Calculated properties

Task: estimate the DFT (PBEsol) result for orthorhombic InPd4Sb3 (Imm2, #44) (remark: without LO-TO splitting).
Answer: highest zone-center phonon 209 cm-1

Q: What does PBEsol+D3(BJ) give for a rhombohedral CdHg2Zn2S5(11-20) slab (R3m, #160) (8.0 Å thick)?
A: The ionization potential is 5.91 eV.

Q: What does BEEF-vdW give for a neutral ruthenium vacancy (14-fold site) in orthorhombic Hf5Ru6Sn (Immm, #71) (calculated in a cell of 24 atoms)?
A: The density of states within about 0.4 eV of the Fermi level is 0.346 states/eV per atom.

Task: estimate the hybrid DFT (HSE06) result for an orthorhombic Mg2Rh3Si(010) slab (Cmmm, #65) (12.7 Å thick).
Answer: density of states within about 0.2 eV of the Fermi level 0.245 states/eV per atom

Task: estimate the HLE16 result for monoclinic ScIn6GaN8 (Pm, #6).
Answer: calculated widest gap near the Fermi level 1.236 eV and calculated gap between filled and empty levels 1.236 eV

When bulk Sc2Se3 (Fddd) is measured, the band gap is 2.13 eV.
Task: estimate the HSE06+D3 result for a nanosheet of trigonal Sc2Se3 (P-3m1, #164) (layer number N = 1).
Answer: calculated band gap 2.34 eV

Task: estimate the DFT (LDA) result for tetragonal KSrBi (P4/nmm, #129).
Answer: bulk modulus 18 GPa

Task: estimate the DFT (PBEsol) result for hexagonal Mg3RhCu2In3 (P-62m, #189) (remark: doubtful).
Answer: density of states within about 0.2 eV of the Fermi level 0.362 states/eV per atom

Task: estimate the DFT (r2SCAN) result for hexagonal Sc2Fe3Al (P63/mmc, #194).
Answer: magnetic moment 0.80 μB/atom

Task: estimate the PET-OMAD-S+D3(BJ) (machine-learned potential) result for trigonal AlIn5Sb6 (P31m, #157).
Answer: formation energy 0.01 eV/atom

Q: What does DFT (r2SCAN) give for N substituting for B (site 1 of 3) in Ta3W3B4 (Cm) (1 in 12)?
A: The lattice constant a is 8.621 Å, the lattice constant b is 8.576 Å, the lattice constant c is 3.243 Å, the mean distance from the doped site to its nearest neighbour is 2.074 Å and the change in volume per atom is 0.104 %.

Q: What does rVV10 give for a nanosheet of monoclinic Zr3Ti2S10 (C2/m, #12) (layer number N = 1)?
A: The formation energy is -1.49 eV/atom.

Q: What does r2SCAN+D3(BJ) give for a neutral iridium-on-silicon antisite in cubic IrPdSi (F-43m, #216) (48 atoms per supercell, pure elements as reference)?
A: The formation energy is 4.69 eV.

Q: What does DFT (PBEsol) give for a neutral titanium-on-aluminum antisite (site 1 of 3) in monoclinic Ti4TaAl5 (P2/m, #10) (calculated in a cell of 30 atoms)?
A: The density of states within about 0.4 eV of the Fermi level is 0.842 states/eV per atom.

Task: estimate the TM result for substitutional zinc on the magnesium site in tetragonal Mg2CuAlSe4 (I-42m, #121) (1 in every 8 substituted) (remark: doubtful: it includes the strain energy of another functional's geometry).
Answer: substitution energy 1.25 eV

Q: What does DFT (r2SCAN) give for a rhombohedral RuCo2Ni(11-20) slab (R3m, #160) (6.3 Å thick)?
A: The density of states within about 0.2 eV of the Fermi level is 1.018 states/eV per atom, the spin polarisation near the Fermi level is -32.84 % and the largest spin moment on one atom is 2.124 μB.

Q: What does DFT (r2SCAN) give for BaSrBi4O12 (C2/m)?
A: The energy of mixing from SrBi2O6 and BaBi2O6 in the P-31m structure is 6.198 meV/atom.

Task: estimate the DFT (PBEsol) result for orthorhombic BaMnRhAsP (C2221, #20).
Answer: density of states within about 0.4 eV of the Fermi level 0.643 states/eV per atom and energy of mixing from BaMnRhP2 and BaMnRhAs2 in the I-4m2 structure 7.414 meV/atom

Task: estimate the PET-OMat-S (machine-learned potential) result for a neutral cerium vacancy (18-fold site) in hexagonal CePt4B (P6/mmm, #191) (36 atoms per supercell, pure elements as reference).
Answer: formation energy 3.46 eV

Q: What does DFT (r2SCAN) give for substitutional lead on the gallium site (site 2 of 3) in trigonal ScIn2Ga3N6 (P3m1, #156) (8.33% Pb substitution)?
A: The calculated gap between filled and empty levels is 0.000 eV.

Q: What does DFT (r2SCAN) give for a neutral hafnium vacancy in triclinic Mg2HfGa5 (P-1, #2) (calculated in a cell of 32 atoms)?
A: The mean outward shift of the defect site's first shell of neighbours is -0.093 Å and the largest shift of a host atom is 0.132 Å.

Task: estimate the DFT (PBEsol) result for a neutral hydrogen vacancy (6-fold site) in tetragonal Rb3PtH5 (P4/mbm, #127) (calculated in a cell of 36 atoms).
Answer: net spin moment of the cell 1 μB and largest spin moment on one atom 0.018 μB

Task: estimate the MACE-MPA-0 (machine-learned potential) result for a hexagonal PdNi5(11-20) slab (P-6m2, #187) (7.6 Å thick).
Answer: surface energy 2.29 J/m2

Task: estimate the r2SCAN+rVV10 result for substitutional scandium on the zirconium site (18-fold site) in hexagonal Zr2Co12P7 (P-6, #174) (1 in every 4 substituted) (remark: doubtful: it includes the strain energy of another functional's geometry).
Answer: substitution energy -0.07 eV